DFT (PBE) predicts that NaPF6 [Fm-3m] has a theoretical lowest direct bandgap of 7.03 eV.